Calculated properties

## α-Al2O3 (R-3c), Zn on Al's site next to a vacancy of O, charge +1
r2SCAN meta-GGA results
remark: such values missed their lab check, which had only other elements
initial-state shift in Al 2p core-electron binding energy (ΔCEBE) from its perfect-crystal value, for a single atom 2.4 Å from the defect center: 0.55 eV
initial-state shift in Al 2p core-electron binding energy (ΔCEBE) from its perfect-crystal value, for a single atom 2.7 Å from the defect center: 0.75 eV
initial-state shift in Al 2p core-electron binding energy (ΔCEBE) from its perfect-crystal value, for a single atom 2.9 Å from the defect center: 0.71 eV
initial-state shift in Al 2p core-electron binding energy (ΔCEBE) from its perfect-crystal value, for a single atom 3.2 Å from the defect center: 0.16 eV

## wurtzite aluminum nitride (P63mc, No. 186), H interstitial, charge state -1
r2SCAN meta-GGA results
remark: such values missed their lab check, which had only other elements
initial-state Al 2p core-level binding-energy shift relative to the perfect crystal, averaged over 3 atoms 1.7 Å from the defect center: -0.61 eV
initial-state Al 2p core-level binding-energy shift relative to the perfect crystal, averaged over 3 atoms 2.6 Å from the defect center: -0.42 eV
initial-state Al 2p core-level binding-energy shift relative to the perfect crystal, averaged over 3 atoms 3.6 Å from the defect center: -0.56 eV